We ran r²SCAN+D4 on 3R-zirconium(II) chloride and found that its D_calc is 4.10 g/cm^3 and its E_hull (compound itself excluded from the hull) is -95 meV/atom.
When Y6NiGaGe [Immm] is calculated with r2SCAN, the formation energy is -0.50 eV/atom.
When CsRb2KCl4 [I4/mmm] is calculated with r²SCAN+rVV10, the net magnetic moment μ is 0.00 μB per atom.
We ran PBE on Lu2Fe3Co [R-3m] and found that its largest atomic magnetic moment is 2.14 μ_B, its magnetization is 0.83 T, its abs((N_↑ − N_↓)/(N_↑ + N_↓)) at E_F is 17 % and its energy by which FM order is favored over the best competing order is 98 meV per magnetic atom.
We ran r2SCAN on RbAgH2 [Immm] and found that its formation energy is -0.10 eV/atom.
We ran r2SCAN on HfFe₄Si₂ [Pnnm, #58] and found that its atomic volume is 13.0 Å³/atom.
When Fr5Zr2Br2F11 [I4/mmm] is calculated with r2SCAN, the atomic volume is 28.1 Å³/atom.
We ran r²SCAN+rVV10 on Cu₂IO₆ [C2, #5] and found that its largest atomic magnetic moment is 0.98 μ_B and its magnetization is 0.12 T.